Q: What does binary-encounter-Bethe (BEB) theory on Hartree-Fock orbitals with an ωB97M-V threshold give for gaseous SnMe3(OPh) (name: trimethyl(phenoxo)tin) (remark: not checked against measurements)?
A: The total electron-impact ionization cross section at 50 eV is 24.7 Å², the total electron-impact ionization cross section at 70 eV is 26.2 Å², the total electron-impact ionization cross section at 100 eV is 25.4 Å², the total electron-impact ionization cross section at 200 eV is 20.1 Å², the total electron-impact ionization cross section at 500 eV is 11.8 Å² and the total electron-impact ionization cross section at 1000 eV is 7.11 Å².